Within r²SCAN, PtAgAu [C2/m, no. 12] is found to have a computed band gap with spin-orbit coupling of 0.00 eV.
Ag3IrI2Cl6 [C2/m, no. 12] was studied in r2SCAN+rVV10, where its colour CIELAB (L*) equals 42, its colour CIELAB (a*) equals -7, its colour CIELAB (b*) equals -10 and its colour CIELAB (C*) equals 12.
Within r²SCAN, EuYSi2O7 [C2, no. 5] is found to have a field gradient Vzz (Y) of 9.19 ×10²¹ V/m², a field gradient's asymmetry (Y) of 0.48, a field gradient Vzz (Si) of 2.08 ×10²¹ V/m² and a field gradient's asymmetry (Si) of 0.24.
KAg2UCl8 [P-1, no. 2] was studied in r2SCAN+U, where its energy above hull equals 64 meV/atom and its density equals 3.46 g/cm³.
Within r²SCAN, Na3Np2MoN6 [C2/m, no. 12] is found to have a sizes of spin moments (with spin-orbit coupling, Np) of 1.67 μB and a sizes of spin moments (with spin-orbit coupling, Mo) of 0.89 μB.
C7H10FN3O3S [P-1] was studied in r²SCAN, where its r2SCAN gap without the coupling equals 4.06 eV.
Within r2SCAN+rVV10, C6H8N2O [P2_1/c, no. 14] is found to have a formation energy of -0.2 eV per atom.
RbInSnCl4 [I4mm, no. 107] was studied in r2SCAN+rVV10, where its electron density of states mass equals 2.1 m_e, its effective density of conduction states at 300 K equals 7.8e+19 per cm³, its distance to the next conduction band equals 0.00 eV, its hole mass equals 0.21 m_e, its hole density of states mass equals 0.77 m_e and its effective density of valence states at 300 K equals 1.7e+19 per cm³.
Within r²SCAN, YIrZn [Cmcm, no. 63] is found to have a bulk modulus of 126 GPa.
Within r²SCAN, CaRuSi2 [P2_1/m, no. 11] is found to have a bulk modulus of 116 GPa.
Within r2SCAN+rVV10 shifted to the HSE06 gap, Ag2AuPSe4 [I-4, no. 82] is found to have a computed onset above band gap of 0.02 eV, an onset of direct absorption at 10 per μm of 1.85 eV, a direct absorption at 589 nm of 25 per μm and an efficiency of an ideal solar cell 0.5 μm thick by direct absorption of 26.1 %.
Within r²SCAN, SrNpIrO6 [P-31c, no. 163] is found to have a hole mass (in the ab plane) of 4.6 m_e and a hole mass (along c) of 4.4 m_e.
Within r²SCAN, Pd2NiGa [Fmmm, no. 69] is found to have a states at the Fermi level per eV per atom of its element (Pd 4d) of 0.27, a states at the Fermi level per eV per atom of its element (Ni 3d) of 1.10, a states at the Fermi level per eV per atom of its element (Ga 4s) of 0.10 and a states at the Fermi level per eV per atom of its element (Ga 4p) of 0.15.
AgMo6Te6 [C2/m] was studied in r2SCAN+rVV10, where its permittivity at 633 nm (ε1) equals 18 and its permittivity at 633 nm (ε2) equals 14.
Within r²SCAN, Sr2Ru2Ge2C [C2/m] is found to have a quadrupole coupling size (Ru) of 25.0 MHz, a highest NQR line (Ru) of 6.75 MHz, a field gradient Vzz (Ge) of 9.49 ×10²¹ V/m², a field gradient's asymmetry (Ge) of 0.66, a quadrupole coupling size (Ge) of 45.0 MHz and a highest NQR line (Ge) of 7.23 MHz.
Ca2ZnWN4 [Pmn2_1, no. 31] was studied in r²SCAN, where its distance to the next valence band equals 0.00 eV.
Within r²SCAN, ZrTi2Ni3PdAs4 [Pm, no. 6] is found to have a resistivity times mean free path along worst axis of 191 ×10⁻¹⁶ Ω m².
Within r²SCAN, ScCoH3 [Cmcm, no. 63] is found to have a volume of 8 Å³ per atom.
Within r²SCAN, YPtAl3 [Pnma] is found to have a permittivity at 633 nm (ε1) of 1.6 and a permittivity at 633 nm (ε2) of 20.
Within r2SCAN+rVV10, Ba4TeI4 [C2/m] is found to have a computed band gap with spin-orbit coupling of 0.00 eV.
Ti4NbZn3 [Pmmm, no. 47] was studied in r²SCAN, where its mean Bader charge (Ti) equals 0.98 e, its mean Bader charge (Nb) equals -0.72 e and its mean Bader charge (Zn) equals -1.07 e.
TiRuPtZn [F-43m] was studied in r²SCAN, where its shear modulus equals 102 GPa, its Young's modulus equals 264 GPa, its Poisson ratio equals 0.30, its density equals 12 g/cm³, its hydrostatic bulk modulus equals 221 GPa and its universal anisotropy index equals 0.18.
Mg2ZrNi [P4mm, no. 99] was studied in r²SCAN, where its mean interband ε2 from 800 to 2500 nm equals 31.
Within r²SCAN, Ta5Cr4Mn [P4/mmm, no. 123] is found to have a sizes of spin moments (with spin-orbit coupling, Cr) of 0.99 μB.